diamond-cubic germanium (space group Fd-3m), Sb(Ge)-V(Ge) complex, at the measured lattice, charge -1, spin 1, about C3v symmetry, nucleus: Ge with 4 Ge at 2.45 to 2.46 Å, 4.24 Å from the atom with the most spin, mean of 3 alike; DD-PBE0 on HSE06 geometries (remark: the ground state is unsure; probably depends on the cell's size; the isotropic part lacks core polarization); isotropic ⁷³Ge hyperfine coupling a -2.03 MHz; axial ⁷³Ge hyperfine coupling b (A∥ = a + 2b) -0.67 MHz
monoclinic HfO2 (space group P21/c), C on O's site next to Ta on Hf's site, charge +2, spin 1/2, on the O site with 3 Hf at a mean 2.08 Å, about C1 symmetry, nucleus: O with 1 Ta at 2.01 Å and 2 Hf at 2.11 to 2.20 Å, 2.6 Å from the atom with the most spin; PBEsol on HSE06 geometries; isotropic ¹⁷O hyperfine coupling a -10.5 MHz; axial ¹⁷O hyperfine coupling b (A∥ = a + 2b) -9.43 MHz; quadrupole coupling eQVzz/h of ¹⁷O -1.66 MHz; net spin on the atom (in its Voronoi cell) 0.066 electrons
monoclinic zirconium(IV) oxide, Al(Zr)-C(O) complex, charge +2, spin 1/2, on the O site with 3 Zr at a mean 2.09 Å, about C1 symmetry, nucleus: Zr with 7 O at 2.03 to 2.36 Å, 3.41 Å from the atom with the most spin; HSE06 (remark: the isotropic part is numerically unsure by about 3 MHz; the isotropic part lacks core polarization); principal ⁹¹Zr hyperfine value (smallest in size) -5.31 MHz; principal ⁹¹Zr hyperfine value (middle in size) -5.56 MHz; principal ⁹¹Zr hyperfine value (largest in size) -8.60 MHz
aqueous In-N scission with H3PO4 as the etching species (InF2(H2O)-NHIn(OH)2(H2O) cluster for InN), microsolvated by 3 extra waters, 1 mol/L etchant, metal binds the entering ligand first; LC-ωPBE-D3(BJ)/SMD//B3LYP-D4 (remark: this method missed its lab check; the change with temperature is unreliable; the metal has fewer neighbors than in many solids, so may react far more easily than its film; the metal may hold too few waters; ωB97M-V's barriers on metals are below measured ones; forms with a further bridge, which can be much lower, were left out); log10 of the Eyring rate per bond in s⁻¹ (80 °C, 1 mol/L of etchant) 0.2; log10 of the Eyring rate per bond in s⁻¹ (160 °C, 1 mol/L of etchant) 2.3
diffusion of the Sc self-interstitial along the Σ3 (112)[1-10] symmetric tilt grain boundary in L12 Al3Sc; RPBE (remark: not checked against measurements; the defect's lowest form includes an antisite, and might come apart); segregation energy from the same defect in bulk Al3Sc (negative if bound) -3.01 eV
amorphous Ga-Zn oxide (Ga:Zn = 1:2), Zn atom (bonded to 4 O at 1.90 to 2.06 Å), defect-free, quenched sample 6; r²SCAN with semicore states (remark: such values missed their lab check; a learned potential made the glass); quadrupole coupling C_Q of ⁶⁷Zn 20.2 MHz
antipolar Pbca phase of Hf0.5Zr0.5O2 with Y and Ta substituted on 6.25% and 6.25% of the cation sites, respectively, +2% biaxial strain relative to the polar phase's (001) plane, lowest-energy orientation for this phase, one Hf14Zr14Y2Ta2O64 SQS cell; r²SCAN+rVV10; mean Bader charge of Y 2.25 e; mean Bader charge of Hf 2.73 e; mean Bader charge of Zr 2.69 e; mean Bader charge of Ta 3.04 e; mean Bader charge of O -1.35 e
corundum (aluminum(III) oxide), Mg(Al)-N(O) complex, Q = 0, S = 1, ~C1; r²SCAN on HSE06 geometries; net spin on all the Al atoms 0.01 electrons; net spin on all the Mg atoms 0.02 electrons; net spin on all the N atoms 1.53 electrons; net spin on all the O atoms 0.44 electrons